Calculated properties

r2SCAN gives hawleyite (cadmium monosulfide) (+1.6% uniaxial strain along [111]) a calculated smallest valence-to-conduction band gap at the same k-point of 1.496 eV. Experimentally, unstrained CdS (zincblende, F-43m) has a band gap of 2.4 eV (300 K, direct).
HSE06+BSE gives rhombohedral potassium azide (#166) a lowest direct exciton binding energy of 4.070 eV and an energy of the lowest optically active exciton of 4.430 eV.
EAM (force field) gives Pd2AuCu (P4/mmm) a K0 of 165 GPa.
SevenNet-l3i5 (machine-learned potential) gives monoclinic In2CdGeSbAs3 (#8) (+0.75% uniaxial strain along [010]) a lowest q = 0 optical phonon frequency ν_opt (minus sign if imaginary) of 47.09 cm-1.